At the r²SCAN level, MoAg (No. 221) shows an electronic density of states near the Fermi level (within about 0.2 eV) of 1.272 states/eV per atom and a Fermi velocity averaged over the Fermi surface of 4.191 10⁵ m/s.